* AuAl (I4/mcm, no. 140), (101) surface plane, slab thickness = 10.5 Å: PET-MAD-S 1.6 (machine-learned potential) γ_surf 1.02 J m⁻²